| formula | symmetry | system | functional | remark | result |
|---|---|---|---|---|---|
| monoclinic Y2Cl3 | C2/m, No. 12 | electron transport | r2SCAN + SOC | The undoped crystal's own electrons and holes change the coefficient by 10 μV/K or more up to 10¹⁸ per cm³ at 600 K and up to 10¹⁹ at 900 K, and the second set's often at heavier doping and lower temperature too. Those values hang on the gap, and on giving electrons and holes the same relaxation time. r2SCAN usually makes a gap too narrow. HSE06 gives these bands a gap of 1.22 eV | S at carrier concentration 1e+18 cm⁻³ and T = 900 K -359 μV/K; S at carrier concentration 1e+19 cm⁻³ and T = 900 K -478 μV/K; S at carrier concentration 1e+20 cm⁻³ and T = 900 K -378 μV/K; S at carrier concentration 1e+21 cm⁻³ and T = 900 K -192 μV/K |
| rhombohedral RbZn2(BO3)Br2 | R32, No. 155 | - | r2SCAN | signs depend on the cell's orientation | second-order nonlinear coefficient d11 0.64 pm/V |
| tetragonal Be2GeSiAs4 | I-4, No. 82 | for T = 600 K | r2SCAN | - | phonon frequency at which cumulative κ_lat reaches 50% of the total 63 cm⁻¹; phonon frequency at which cumulative κ_lat reaches 90% of the total 136 cm⁻¹ |
| Ba3Sr2CaO6 | C2/m | - | r2SCAN | - | √⟨u_a²⟩ of Ba at 298 K 0.089 Å; root mean square displacement (RMSD) of Ba along the crystallographic b axis at 298 K 0.089 Å; u_rms of Ba along c at 298 K 0.094 Å; √⟨u_a²⟩ of Sr at 298 K 0.087 Å; root mean square displacement (RMSD) of Sr along the crystallographic b axis at 298 K 0.086 Å; u_rms of Sr along c at 298 K 0.081 Å |
| rhombohedral As2Te2Se | R-3m, No. 166 | - | r2SCAN and r2SCAN+rVV10 | - | highest longitudinal-optic (LO) polar mode frequency 209 cm⁻¹ |
| monoclinic Mg4NiO5 | C2/m, No. 12 | for T = 300 K | r2SCAN+U | - | force from third-order IFCs as % of that from second-order IFCs at classical thermal displacements 13; four-phonon share of heat-carrying phonon scattering in per cent 6; coherence contribution to lattice thermal conductivity in percent 2 |
| orthorhombic BaYb2NiO5 | Immm, No. 71 | - | r2SCAN+U | - | pressure derivative of the highest mode frequency 8.3 cm-1/GPa; mode gamma of the highest-energy phonon 1.57; smallest Gruneisen parameter of phonon modes at 50 cm-1 and above 0.63; incompressibility 149 GPa |
| monoclinic Ag2CdSiSe2S2 | C2, No. 5 | - | r2SCAN | - | highest longitudinal-optic (LO) polar mode frequency 519 cm⁻¹ |
| Mo2SeS3 | P3m1 | - | r2SCAN and r2SCAN+rVV10 | - | highest longitudinal-optic (LO) polar mode frequency 467 cm⁻¹ |
| cubic Pt2Sc2O7 | Fd-3m, No. 227 | - | r2SCAN | - | √⟨u²⟩ per Cartesian component for Pt at 0 K 0.023 Å; √⟨u²⟩ per Cartesian component for Sc at 0 K 0.043 Å; √⟨u²⟩ per Cartesian component for O at 0 K 0.050 Å |
| orthorhombic SrI2 | Pnma, No. 62 | - | r2SCAN+rVV10 | - | √⟨u²⟩ per Cartesian component for Sr at 0 K 0.049 Å; √⟨u²⟩ per Cartesian component for I at 0 K 0.047 Å |
| tetragonal AgMg2InS4 | I-42m, No. 121 | - | HSE06 | - | clamped-ion dielectric permittivity ε(∞) 4.62; real part of the refractive index 2.15; birefringence magnitude 0.023; reflectivity below the band gap 0.133; electronic polarisability 24.6 Å³ per formula unit |